First-principles data

crystal  space group  system  method  result
CrRh2  Cmcm  (010) surface, 20.5 Å film  r²SCAN+rVV10  surface energy σ 3.42 J m⁻²
Mg2NiAg  P4/mmm  (110) surface, 15.2 Å film  LDA  work function 4.15 eV